PET-OMAD-S (machine-learned potential) run on orthorhombic LiSnSb [Cmc2₁, #36] finished: G_H = 14.43 GPa, polycrystalline Young's modulus (Hill) = 38.24 GPa, Poisson's ratio (Hill) = 0.325, speed of sound (longitudinal, polycrystalline) = 3.141 km s⁻¹, polycrystalline transverse sound velocity = 1.601 km s⁻¹, Debye characteristic temperature from elastic data = 184.3 K